When the transition state of the gas-phase ligand exchange Pt(CH3)3Cp + Zn(C2H5)2 → Pt(C2H5)(CH3)2Cp + Zn(C2H5)(CH3) (singlet pathway, elementary step 2 of 2) is calculated with ωB97X-D3(BJ), the r(Zn–C) for the bond made in the reaction is 2.10 Å and the Mayer bond order of the Zn–C bond formed in the reaction is 0.69.